Calculated properties

According to GGA-PBEsol, a neutral La-on-Ru antisite in LaNiRuGe2 (I-4m2) (25-atom cell) has a DOS near EF (about ±0.4 eV) of 0.565 states/eV per atom. According to WC, LaAuAsH (P3m1) has a calculated band-gap energy of 0.22 eV.